Calculated properties

Formula	Space group	Case	Method	Remark	Result
RbInSb4	C2	(001) surface	r2SCAN+rVV10	-	surface energy 0.3 J/m²
Al2Ta6O11	P-3m1	temperature: 300	r²SCAN	-	lattice thermal conductivity along c at 300 K by the Boltzmann equation in r2SCAN 18.13 W/(m K); ratio of the lattice thermal conductivity to the linear expansion at 300 K in r2SCAN 6.66 MW/m
LiErPdSn	F-43m, cubic	-	a learned potential, Reuss's bound at 300 K, on a structure that the potential relaxed and DFT didn't	-	Reuss bulk modulus at 300 K by a learned potential 90.7 GPa
zinc-blende GeSi	F-43m	-	HSE06+D3	-	static dielectric constant 12
CaLaAgSeS<sub>2</sub>	R3m, rhombohedral	-	r²SCAN	-	formation energy -1.8 eV per atom
Ta2ScCaO3N3	R3, rhombohedral	-	HSE06	-	theoretical least direct gap 3.77 eV; theoretical band gap with spin-orbit coupling 3.58 eV; density 7.40 g/cm³; energy above competing phases 81 meV/atom
CuBe<sub>2</sub>AlO<sub>4</sub>	P-3m1, trigonal	temperature: 300	Boltzmann equation in r2SCAN	-	mean lattice thermal conductivity at 300 K by the Boltzmann equation in r2SCAN 88.41 W/(m K); lattice thermal conductivity in its worst direction at 300 K by the Boltzmann equation in r2SCAN 56.56 W/(m K); ratio of the best direction's lattice thermal conductivity to the worst's at 300 K by the Boltzmann equation in r2SCAN 1.84; mean width of the phonons, as a share of their frequency, at 300 K by the Boltzmann equation in r2SCAN 0.47 %; share of the lattice thermal conductivity that is tunnelling between modes at 300 K by the Boltzmann equation in r2SCAN 0.43 %
Hf<sub>3</sub>Sn<sub>5</sub>S<sub>12</sub>	P-1, triclinic	-	r2SCAN+rVV10	-	shear modulus 36 GPa; Young's modulus 94 GPa
PtAsP	P213	-	r2SCAN+rVV10, without spin-orbit coupling, over all directions	-	electron effective mass 0.20 electron masses
ZnMoSeO6	P21212	-	r2SCAN+rVV10	-	formation energy -1.6 eV per atom
BeSnP<sub>2</sub>	Pna2<sub>1</sub>, orthorhombic	-	r²SCAN	-	lattice thermal conductivity along a at 300 K by the Boltzmann equation in r2SCAN 31.48 W/(m K); lattice thermal conductivity along b at 300 K by the Boltzmann equation in r2SCAN 32.74 W/(m K); lattice thermal conductivity along c at 300 K by the Boltzmann equation in r2SCAN 31.22 W/(m K); free path beyond which half of the heat is carried at 300 K by the Boltzmann equation in r2SCAN 448.6 nm; mean lattice thermal conductivity with one isotope of each element at 300 K by the Boltzmann equation in r2SCAN 36.65 W/(m K); share of the heat-carrying phonons' scattering that is by four-phonon collisions at 300 K by the Boltzmann equation in r2SCAN 6.6 %
ZnIn<sub>22</sub>SnO<sub>32</sub>(10-10) surface	R3m, rhombohedral	-	r2SCAN+rVV10	perhaps lowered by a distortion	surface energy 0.8 J/m²
calcium silicon nitride	I-42d, tetragonal	-	DD-r2SCANH	-	excess of the least direct gap over the band gap by DD-r2SCANH 0.16 eV
Cd2SeS	I-42d	temperature: 300	Boltzmann equation in r2SCAN	-	mean lattice thermal conductivity at 300 K by the Boltzmann equation in r2SCAN 7.94 W/(m K); lattice thermal conductivity in its worst direction at 300 K by the Boltzmann equation in r2SCAN 7.90 W/(m K); ratio of the best direction's lattice thermal conductivity to the worst's at 300 K by the Boltzmann equation in r2SCAN 1.02; mean width of the phonons, as a share of their frequency, in r2SCAN at 300 K 2.2 %; share of the lattice thermal conductivity that is tunnelling between modes at 300 K by the Boltzmann equation in r2SCAN 1.70 %
TiReO4	P2/c, No. 13	(110) facet	r2SCAN+rVV10	-	ionization energy 5.5 eV
NaAl<sub>3</sub>(N<sub>3</sub>)N<sub>3</sub>	Pmn2<sub>1</sub>, orthorhombic	-	r2SCAN+rVV10	-	change of the mean refractive index with pressure 2.71 10⁻³ per GPa; largest stress-optic coefficient 11.55 per TPa; largest acousto-optic figure of merit for longitudinal sound 1.63 10⁻¹⁵ s³/kg; largest Brillouin figure n⁷p²/ρv 163 10⁻⁹ m² s/kg